{"formula": "CuCrAsI", "sg": "R3m, rhombohedral", "case": "+3% biaxial strain in the (0001) plane", "xc": "PBE", "lattice parameter a [Å]": 4.027, "c-axis lattice parameter [Å]": 20.06, "density [g/cm3]": 5.611, "nearest-neighbor distance averaged over all atoms [Å]": 2.463, "shortest bond length from I to its first coordination sphere [Å]": 2.674, "distance from I to its farthest first-shell neighbor [Å]": 2.674}
{"formula": "berlinite (AlPO4)", "sg": "P3121, trigonal", "case": "-1.5% uniaxial strain along [11-20]", "xc": "PBEsol", "electron band mass [m₀]": 0.51}
{"formula": "TiMoRe2", "sg": "Fm-3m, cubic", "case": "-1% biaxial strain in the (110) plane", "xc": "PBEsol", "volume [Å3/atom]": 14.6}
{"formula": "Ni3Au3Sn2", "sg": "R-3m, rhombohedral", "xc": "AM05", "mean density of states in a window of roughly ±0.2 eV centred on E_F [states/eV per atom]": 0.480}